[r²SCAN] ordered Cd₀.₅Hg₀.₅C₂N₂S₂ (space group I4̄, No. 82): εs = 6.7